First-principles data

1. Cu3Sn (P63/mmc), under uniaxial strain of +3% in the [1-100] direction: r2SCAN meta-GGA (remark: doubtful: the k-mesh, or the interpolation on it, may be too coarse) lattice parameter c 4.219 angstrom
2. ordered Hg0.25Zn0.75Ba0.5Ca0.5O2 (P4/mmm): SevenNet-0 (machine-learned potential) volume 15.7 Å³ per atom
3. HfZrNbN3 (P-3m1), +1.5% isotropic strain within the (0001) plane: PET-OMat-S (machine-learned potential) E_strained − E_unstrained 5.989 meV/atom, direction-averaged in-plane stress σ_ip (positive for tension) 5.594 GPa
4. Zn2SeTe (R3m): DFT-LDA formation energy from the elements -0.37 eV atom⁻¹
5. Ti2N2O (Cmc21): GGA-PBEsol volume 16.2 Å³ per atom
6. SnGeF8 (C2/m): PBE0@PBE calculated band-gap energy 6.52 eV
7. Rb2Sn2O5 (P4/mmm): optB88-vdW N(E) within ~0.2 eV of E_F 0.152 states/eV per atom, arithmetic mean of the Voigt and Reuss shear moduli 31.08 GPa, modulus of elasticity (Hill average) 81.65 GPa, elastic stiffness c11 128.6 GPa, elastic stiffness c12 107.8 GPa, elastic stiffness c13 35.27 GPa
8. Sc2CuS3Se (P-6m2), -1.5% uniaxial strain along [11-20]: DFT-LDA N(E) within ~0.2 eV of E_F 0.353 states/eV per atom, degree of spin polarisation around E_F -30.00 %, maximum local spin moment 0.218 μB, uniaxial stress σ (positive in tension) -1.576 GPa
9. ordered Zr0.5Ti0.5Pb (Pmma), under uniaxial strain of +2% in the [100] direction: GGA-PBE (remark: doubtful) volume 23.4 Å³ per atom
10. ordered SrW0.5Mo0.5O3 (Fm-3m): GGA-PBEsol N(E) within ~0.2 eV of E_F 0.334 states/eV per atom, degree of spin polarisation around E_F 7.72 %, maximum local spin moment 0.286 μB
11. HgMg3S2Se2 (P3m1): r2SCAN meta-GGA bulk modulus 54 GPa
12. SnO2 (P63mc), +4.5% isotropic strain within the (0001) plane: PBE+D3(BJ) (remark: doubtful) relative permittivity ε_r (electronic contribution, averaged over directions) 5.955 [measured: unstrained SnO2 (rutile, P42/mnm): electronic permittivity = 3.9]